compound, space group, theory, calculated least direct gap [eV]
TlSeCN, Pbcm, HSE06 hybrid DFT, 2.70